At the transition-state theory on ωB97M-V//r2SCAN+rVV10 level, the ligand transfer F* + SnCl2 → Cl* + SnFCl, which hands Cl to a top Si atom (originally bonded to 3 O and 1 F) on α-cristobalite SiO₂(101), θ(F) = 4.9 nm⁻² (cell area 1.63 nm²) (remark: r2SCAN+rVV10 missed its lab check on barriers; a lower path may exist) shows a log10 r (r in s⁻¹ per free site) from the gas phase at 1 Torr, 150 °C of -8.1, a log10 r (r in s⁻¹ per free site) from the gas phase at 1 Torr, 250 °C of -6.4, a log10 r (r in s⁻¹ per free site) from the gas phase at 1 Torr, 350 °C of -5.2, a log10 k_ads→TS (s⁻¹) at 150 °C, adsorbed state as reactant of -2.6, a log10 k_ads→TS (s⁻¹) at 250 °C, adsorbed state as reactant of 0.3 and a log10 k_ads→TS (s⁻¹) at 350 °C, adsorbed state as reactant of 2.2.